PET-OMat-S (machine-learned potential) predicts that zirconium nitride (space group Fm-3m, no. 225) (in the unit cell of TiN) has a modulus of rigidity (Hill average) of 168.6 GPa, a polycrystalline Young's modulus (Hill) of 464.8 GPa, a c<sub>11</sub> of 1363 GPa, a c<sub>12</sub> of 275.1 GPa, a c<sub>44</sub> of 55.36 GPa and an isotropic Poisson ratio (VRH) of 0.379. In the lab, unstrained ZrN (cubic rocksalt, Fm-3m) shows a shear modulus of 157 GPa. In the lab, unstrained ZrN (fcc, Fm-3m) shows a Young's modulus of 510 GPa.
DFT-LDA predicts that CoPtPdMn (space group Pmmm, no. 47) (-2.4% uniaxial strain parallel to [010]) has a net magnetic moment μ of 0.00 μB per atom.
MACE-MPA-0 (machine-learned potential) predicts that MoCoBa2O6 (space group P4/mmm) (remark: without LO-TO splitting) has a highest phonon wavenumber at q = 0 (without LO–TO splitting) of 639 cm-1.
DFT (PBEsol) gives ordered W<sub>0.5</sub>Mo<sub>0.5</sub>N (space group P3m1, no. 156) ((11-20) plane strained biaxially by +1.5%) a density of states N(E) averaged over approximately E<sub>F</sub> ± 0.2 eV of 0.693 states/eV per atom.